Calculated properties

At the PW6B95-D3(BJ)//ωB97X-D3(BJ) level, the complex of Ta(C$_{2}$H$_{5}$)Br$_{4}$ with Al(C$_{2}$H$_{5}$)$_{2}$Br formed when TaBr$_{5}$ and Al(C$_{2}$H$_{5}$)$_{3}$ exchange ligands in the gas phase (multiplicity = 1) (remark: not checked against measurements) shows a 298 K enthalpy referenced to the isolated reactants of -132.3 kJ mol⁻¹.

According to scalar-relativistic PBE0, an isolated pair of neutral Zr and Ag atoms (lowest electronic state found, spin-unrestricted) (remark: unlike r2SCAN's) has a net number of unpaired spins at a separation of 0.4 Å of 1 and a net number of unpaired spins at a separation of 0.45 Å of 3.

At the transition-state theory on optB88-vdW//r²SCAN+rVV10 level, the reaction Mo(CO)6 → Mo(CO)5* + CO at a full inhibitor layer of (dimethylamino)dimethyl(octyl)silane (bound by SiMe2(nOct)(NMe2) + H* → SiC10H23* + C2H7N; 2.7 per nm²), less one molecule per cell, on a-Al$_{2}$O$_{3}$ (7.2 OH/nm²) (10 Pa gas pressure, 1.11 nm² cell) (remark: not checked against measurements; an unconfirmed saddle; one patch of a glass that a learned potential made; the slab has a lower form; with estimated vibrations) shows an Arrhenius activation energy at 250 °C, relative to the adsorbed state of 1.81 eV, a log10 of the rate constant from the adsorbed state in s⁻¹ at 250 °C of -5.2, a log10(k_−1/s⁻¹) for the reverse step at 250 °C of 6.8 and a log10 of the reaction probability at 250 °C of -15.4.

According to HSE06 on r²SCAN geometries, an O atom (bonded to 1 In and 2 Ga at 1.84 to 2.11 Å) in amorphous In-Ga oxide (In:Ga = 1:5) (defect-free, quenched sample 1) (remark: such values missed their lab check; a learned potential made the glass) has a NQCC C_Q for ¹⁷O of 5.84 MHz.

According to r2SCAN, an O atom (bonded to 2 In and 1 Ga; 3.07 Å from the defect) at interstitial H (charge -1; as a hydroxyl; nearest metals In at 2.6 Å, In at 2.7 Å, In at 3.0 Å, In at 3.0 Å and In at 3.1 Å) in In-Ga-Zn oxide (amorphous, 3:1:2 metal atomic ratio) (remark: such values missed their lab check; a learned potential made the glass; the structure isn't a minimum in HSE06; it may ionize in a larger cell; metals trap two of the electrons, and in HSE06 such forms are almost never as stable as charge +1; includes a lasting rearrangement of the glass) has a NQCC C_Q for ¹⁷O of 5.93 MHz and an asymmetry parameter of the nuclear quadrupole interaction of 0.17.

According to B3LYP-D4/C-PCM, the third transition state in the aqueous cleavage of the Si-N bond of SiF3-N(SiH3)2 (a cluster model of silicon nitride) by NH2O⁻ (3 further explicit waters, etchant at 1 mol/L, associative path; at this point: Si-N breaks) has a d(Si–N) for the bond to the leaving group of 1.770 Å and a magnitude of the imaginary vibrational frequency of 105 cm⁻¹.

At the TASK on r²SCAN geometries level, In$_{2}$O$_{3}$:Ta (Ia-3, [Ta] = 9.5×10²⁰ cm⁻³, 3.12% of In sites) (ordered array of neutral impurities, 6 nearest-neighbor O, pure host's r2SCAN lattice, local symmetry 2, spin-orbit coupling neglected) (remark: not checked against measurements; another form is close in energy, and other methods may prefer it) shows a cell volume times rms matrix element of the dopant potential between conduction states separated by 0.62 Å⁻¹ and lying 1.21 eV from the band edge of 28 eV Å³.

At the ωB97M(2)//PBE0-D3(BJ) level, the gas-phase reaction HfCl3(OtBu) → HfCl3(OH) + Me2C=CH2 (remark: not checked against measurements) shows a ΔH‡ (298 K), one step of 205.9 kJ mol⁻¹.

According to r2SCAN, rhenium incorporated on the indium sublattice (ReIn) in ZnInGaO$_{4}$ in R3m, #160 has a shortest Re–O separation, defect charge +1 of 2.07 Å and a Δr(Re) from the lattice site, q = +1 of 0.00 Å.

At the CCSD(T)//PBE0-D3(BJ) level, the gas-phase reaction Al(CH3CH(CH2)CH3)2I → Al(CH3CH(CH2)CH3)(CH3CHCH2)I + CH3 (remark: not checked against measurements) shows a ΔH$_{rxn}$ at 298 K of 324.1 kJ mol⁻¹.

According to harmonic transition-state theory on RPBE//rev-vdW-DF2, the reaction Rh(MeCp)(chd)* → Rh(cyclo[CH2CHCHCHCHCH])(MeCp)* + H* on Rh(111) (chd: 1,3-cyclohexadiene) (remark: the reactant is unbound in this method, so this means little) has a log10(k$_{1}$/s⁻¹), forward step, T = 200 °C of 7.5, a log10(k$_{1}$/s⁻¹), forward step, T = 300 °C of 8.4 and a log10(k$_{1}$/s⁻¹), forward step, T = 400 °C of 9.1.

According to scalar-relativistic PBE0, an isolated pair of neutral Fe and Sb atoms (lowest electronic state found, relative to the separate atoms) (remark: not checked against measurements) has an interatomic potential energy U(r) at r = 0.3 Å of 8346.7 eV, an interatomic potential energy U(r) at r = 0.35 Å of 5634.4 eV, an interatomic potential energy U(r) at r = 0.4 Å of 3938.4 eV, an interatomic potential energy U(r) at r = 0.45 Å of 2845.8 eV, an interatomic potential energy U(r) at r = 0.5 Å of 2061.1 eV and an interatomic potential energy U(r) at r = 0.6 Å of 1097.8 eV.

At the PBEsol level, TiO$_{2}$ in the rutile structure with Al on 1 of the Ti sites and F on 1 of the O sites in 8 formula units (energetically preferred among sampled configurations, (110) thin film coherent with IrO$_{2}$, Cm structure, axes a ≤ b of the rutile parent cell) (remark: the same calculation in r2SCAN+rVV10 missed its lab check; the cell is polar, so this may be a frozen ferroelectric's response; r2SCAN+rVV10 missed a lab check of how strain shifts anatase's soft mode; undoped rutile TiO2 comes out much too soft) shows a soft TO mode frequency for E ∥ a of 63 cm⁻¹, an ω$_{soft}$ (E ∥ b) of 63 cm⁻¹, a soft-mode frequency along the c axis of 239 cm⁻¹, a fractional soft-mode contribution to ε$_{ion}$ along a of 0.15, a soft-mode dielectric strength normalised to the sum over all polar phonons (E ∥ b) of 0.15 and a soft-mode fraction of the ionic dielectric constant along c of 0.33.

At the RPBE + defect scattering theory level, Cl on Al's site in Al5Mo in R-3c (the 12c Al site) (remark: not checked against measurements) shows a direction-averaged residual resistivity per atomic percent in the dilute limit of 40.5 μΩ cm per at.%.

At the rev-vdW-DF2 level, a single Ni_ad on clean W$_{2}$N(001) (β-Mo$_{2}$N type, tetragonal) (remark: the same calculation in r2SCAN+rVV10 missed its lab check on metal adatoms; the program warned about an electronic state; the surface is metastable, as it has a lower form; one such structure, met by chance) shows an E$_{ads}$ relative to the isolated atom, incorporated or surface-restructured configuration of -4.884 eV.

According to r2SCAN, interstitial O in non-crystalline In-Zn oxide of metal ratio In:Zn = 2:1 (at a site where it rests at charge 0 as a peroxide ion, with O bonded to In at 2.18 Å, In at 2.28 Å, In at 2.38 Å, In at 2.59 Å, and O bonded to In at 2.23 Å, In at 2.33 Å, In at 2.49 Å, Fermi level at the conduction band minimum, against ½O2) (remark: a learned potential made the glass; not checked against measurements, and a related check on crystals missed; one site in one model) has a formation energy in charge state 0 of 0.83 eV and a formation energy in charge state -2 of -0.30 eV.

At the optB88-vdW//rev-vdW-DF2 level, Ru(10$\bar{1}$5) with adsorbed CCHCHCC(CHC)CHO (remark: the same calculation in rev-vdW-DF2 missed its lab check) shows an energy of formation from CH$_{4}$(g), H$_{2}$O(g) and H$_{2}$(g) of 7.70 eV.

According to transition-state theory on optB88-vdW//r²SCAN+rVV10, SiH2I2 adsorbed on W (110), bare (A = 1.13 nm² per cell) (remark: not checked against measurements; a lower, reacted state exists) has an Arrhenius parameter E$_{a}$ of molecular desorption at 250 °C of 3.07 eV, a 150 °C rate constant for desorption as the intact molecule, as log10(k/s⁻¹) of -19.0, a 250 °C rate constant for desorption as the intact molecule, as log10(k/s⁻¹) of -12.0, a 350 °C rate constant for desorption as the intact molecule, as log10(k/s⁻¹) of -7.3 and a 450 °C rate constant for desorption as the intact molecule, as log10(k/s⁻¹) of -3.9.

According to RPBE on rescaled PBEsol geometries, a freestanding nanowire (growth direction [110], diameter 0.61 nm) of Co in Fm$\bar{3}$m, #225 (7 atoms per period) (remark: not checked against measurements) has an E − E$_{bulk}$ per atom at 0 K of 1.019 eV atom⁻¹ and an effective surface energy γ$_{eff}$ at 0 K (excess energy per nominal area) of 2.30 J/m^2.

At the ωB97X-D3(BJ) level, gas-phase ligand exchange between MoOCl$_{3}$ and BH$_{3}$ to form MoH(O)Cl$_{2}$ and BH$_{2}$Cl shows a transition-state entropy at 298 K and 1 bar (relative to the separated reactants, doublet path, step 2 of 2) of -169.7 J/(mol K) and a zero-point contribution to the transition-state enthalpy (relative to the separated reactants, doublet path, step 2 of 2) of 16.6 kJ/mol.

At the rev-vdW-DF2 level, S in place of one Ir atom 2.2 Å below the stepped Ir(211) surface (remark: metastable, as the impurity lies over 1 eV lower away from the site) shows a height of the sulfur atom over the uppermost atoms of the pristine surface of -1.87 Å, a shift of S from its lattice site of 0.68 Å, a distance from the sulfur atom to its nearest iridium neighbor of 2.25 Å, a S Bader charge of -0.02 e and a greatest distance moved by a host atom of 0.20 Å.

According to HSE06, sulfur incorporated on the oxygen sublattice (SO) in MgO in Fm$\bar{3}$m, #225 (spin-polarized, total moment 0 μB at charge state +2 and 1 μB at charge state +1) (remark: such energies were too low in their lab check) has a vertical photoluminescence energy for electron capture at charge +2 of 2.51 eV and a vertical photoionisation energy for hole release from charge state +2 of 4.03 eV.

At the optB88-vdW//rev-vdW-DF2 level, Ni(111) with adsorbed CH$_{3}$C(CH)O (remark: the same calculation in rev-vdW-DF2 missed its lab check) shows an energy of formation from CH$_{4}$(g), H$_{2}$O(g) and H$_{2}$(g) of 2.63 eV.

According to r²SCAN+rVV10, Cl-exchanged hydroxylated wurtzite ZnO(0001) (initially 5.6 bridging OH per nm², 3.7 OH per nm² converted to Cl) (surface area of 1.08 nm² per cell) (remark: from a provisional projection; the polar slab has an unscreened field) has a mean Cl-Zn ICOHP for added Cl bonded to 2 Zn of -1.37 eV and an ICOBI-derived mean bond order of Cl–Zn bonds formed by added Cl having 2 Zn in the first coordination shell of 0.22.

According to r²SCAN-D4//PBE0-D3(BJ), the gas-phase reaction AlBrI2 → AlBrI + I (remark: not checked against measurements) has a ΔH$_{rxn}$ at 298 K of 312.5 kJ mol⁻¹.

At the CCSD(T)//ωB97X-D3(BJ) level, gaseous V(NH2)4 (name: tetraamidovanadium) (remark: not checked against measurements) shows an EA_adiab of 0.50 eV.

At the r²SCAN ΔSCF on r²SCAN+rVV10 geometries level, a surface N atom (bonded to 4 Al; 2.5 Å below the surface's top heavy atom; one of 12 alike) of AlN(0001) with 0.75 ML NH$_{2}$ and 0.25 ML NH$_{3}$ together capping every top Al atom (remark: its lab check passed, but had no case like this; the slab has an unscreened polarization field; the slab's own field lowers the top's lines by roughly 0.55 eV against the substrate's) shows a N 1s core-level shift with respect to the substrate line of -0.21 eV and an initial-state contribution to the N 1s core-level shift relative to the substrate peak of -0.34 eV.

According to binary-encounter-Bethe (BEB) theory on Hartree-Fock orbitals with an ωB97M-V threshold, gaseous In(NMe2)3 (name: tris(dimethylamido)indium) (remark: not checked against measurements) has a k$_{ion}$ (Maxwellian electrons, k$_{BT}$ = 2 eV) of 1.3e-15 m³/s, a k$_{ion}$ (Maxwellian electrons, k$_{BT}$ = 3 eV) of 7.6e-15 m³/s, a k$_{ion}$ (Maxwellian electrons, k$_{BT}$ = 5 eV) of 4e-14 m³/s and a k$_{ion}$ (Maxwellian electrons, k$_{BT}$ = 10 eV) of 1.9e-13 m³/s.

At the PBEsol on HSE06 geometries level, the nitrogen–germanium complex (NSi–GeSi) in diamond cubic Si (charge 0, spin 1/2, about C3v symmetry, nucleus: Ge with 3 Si at 2.37 Å, part of the defect and with the most spin) (remark: sensitive to the k-mesh) shows a Voronoi atomic spin population ρ of 0.363 electrons.

According to ωB97M(2)//PBE0-D3(BJ), the gas-phase reaction SiBr3CH3 → SiBr2CH2 + HBr (remark: the same calculation in ωB97M-V missed its lab check on main-group barriers) has an enthalpy of activation at 298 K for a single step of 334.6 kJ mol⁻¹.

At the ωB97M-V//ωB97X-D3(BJ) level, the gas-phase dissociation AsF5⁻ → AsF4⁻ + F (remark: not checked against measurements; unsure, as CCSD(T) disagrees) shows a dissociation energy at 0 K of 2.49 eV.

At the r²SCAN+rVV10//rev-vdW-DF2 level, the reaction Al(N(CH3)2)Cl* → Al(N(CH3)2)* + Cl* on Al/Sc-terminated Al3Sc(111) (remark: this method puts whole depositions too far uphill) shows a Δ$_{r}$E for separately adsorbed species of 0.23 eV.